Simulation summary

Q: What does LDA give for demicheleite-(I) (BiSI) (Pnma)?
A: The hole mass (harmonic mean over directions) is 0.627 m_e.